Simulation summary

We ran RPBE on a single W adatom on Cu(100) with Ni in a quarter of its top layer (remark: not checked against measurements; functionals disagree on its spin; the added element's arrangement is assumed) and found that its lowest hopping diffusion barrier is 1.250 eV.
We ran r2SCAN meta-GGA on an O atom (bonded to 2 Ga and 1 Zn; 3.61 Å from the defect) at interstitial H (charge -1; as H on metal; nearest metals Zn at 1.6 Å, Zn at 1.8 Å, Ga at 2.8 Å, Zn at 2.9 Å and Zn at 2.9 Å) in amorphous Ga-Zn oxide (Ga:Zn = 1:1) (remark: such values missed their lab check; a learned potential made the glass; usually not the lowest form at this charge) and found that its C_Q(¹⁷O) is 4.04 MHz and its EFG tensor asymmetry is 0.45.